Simulation summary

At the r2SCAN+rVV10 level, the (001) surface of tetragonal ordered Mg₀.₂Cd₀.₈Te in I4̄m2, tetragonal (outermost layer a half layer of Cd, subsurface Te, Cd, Te, Cd, Te and Cd and, on the other side, outermost layer a half layer of Cd, subsurface Te and Mg) shows a mean surface energy of 0.45 J/m² and a mean tensile surface stress averaged over directions of 0.0 N/m.
At the r²SCAN level, the (101̄1) surface of rhombohedral Rh₄Mg₃Sb in R3̄m, rhombohedral (outermost layer Mg, subsurface Rh, Mg, Rh and Sb and, on the other side, outermost layer Rh, subsurface Mg, Rh and Sb) shows a mean surface energy of 1.91 J/m² and a mean tensile surface stress averaged over directions of 1.2 N/m.